{"formula": "CuCrF5", "sg": "C2/m", "xc": "r²SCAN+U shifted to the HSE06 gap", "long-wavelength refractive index": 1.54, "electronic part of the relative permittivity (εel)": 2.37, "RI at 589 nm": 1.56, "long-wavelength Δn": 0.096, "Δn(589 nm)": 0.112, "Abbe no.": 42}